DFT results

α-cristobalite SiO2(101) with 4.9 single silanols per nm², band of the rock of CH2 bonded to C and Zn (mixed with the motion of the slab's own bonds; one mode per cell) at the reacting site after the step O-SiMe3* + ZnEt2 → O-ZnEt* + SiMe3Et (earlier: SiMe3(NMe2) binds at O-H and loses NMe2 as HNMe2), 1.6 nm² cell by GGA-PBEsol (remark: such values missed their lab check in r2SCAN+rVV10; the product may have lower forms; less sure, as it couples to atoms that were held) => harmonic wavenumber 624 cm-1